1. Ca3NpO6 in No. 148: HSE06 theoretical electronic band gap 4.35 eV
2. InTeSe in P21/c: r²SCAN+rVV10 bulk modulus 20 GPa
3. WRhIr2 in No. 38: r2SCAN ε2^inter(0.5 eV) 62, ε2^inter(0.75 eV) 44, ε2^inter(1 eV) 36, ε2^inter(1.25 eV) 33, ε2^inter(1.5 eV) 29, ε2^inter(2 eV) 35
4. C19H16AuClN2 in No. 9: r²SCAN+rVV10 shifted to the HSE06 gap RI at 589 nm (4° from the c axis) 1.82, refractive index along the b axis at 589 nm 1.85, refractive index (589 nm, nearly ⊥ bc plane) 2.13